Calculated properties

formula  symmetry  system  theory  remark  result
W3TiMgN6  P1  -  r2SCAN meta-GGA  -  bulk modulus 280 GPa
Al6Th2Tb  P6/mmm  H_{i}  r2SCAN meta-GGA  4f moments left out  binding energy of one added H atom -0.05 eV; volume that one added H atom takes up -16.3 Å³; change of the cell's net moment with one H atom added 0.00 μB
LuCdO4B  Pnma  H_{i}  r²SCAN, against HSE06's band edges  -  formation energy of interstitial H⁺ at the valence-band top, from H2 gas -1.75 eV
HfO2: monoclinic HfO2 with 1 C and 2 N added, and 2 O removed, structure 6177f2  -  -  r2SCAN meta-GGA  -  energy from the start -4.87 eV
Ge impurity in strained Si(001) under I (ε = −1%, Δμ_I = −0.3 eV)  -  -  r2SCAN meta-GGA  -  surface energy 0.658 J/m²; mean surface stress -0.531 N/m; distance to a phase boundary 0.66 eV; segregation energy -0.0224 eV
strained Ga2AsSb with ε = +2%  -  -  DFT (PBEsol)  -  energy above the binaries 31.5 meV per atom
RaYPt2  Pmmn  -  r2SCAN meta-GGA  -  density 10.64 g/cm³; cohesive energy 5.22 eV/atom; states at Fermi level 0.545 per eV per atom
TiTeSe4  Cmc21  -  optB86b-vdW  -  net magnetic moment 0.00 μB per atom
Ca2(O2)Cl2  C2/m  -  optB86b-vdW  -  density 2.63 g/cm³; energy above competing phases 102 meV/atom
GaSb with 10^20.4 zinc dopant atoms per cubic centimetre, synthesized at 700 °C with the anion share set to 1  -  -  VASP (PBEsol with hybrid band edges)  in holes, at the solubility limit  log10 of the doping limit per cm³ 20.49
ThCr2Si2-type BaPd2As2  I4/mmm  (112) surface  r²SCAN+rVV10  -  surface energy 0.77 J/m²
Si(111) terminated with 1/3 ML each of CH3, F and H at +2% strain  -  -  HSE06 hybrid DFT  -  ionisation potential 5.07 eV; electron affinity 4.08 eV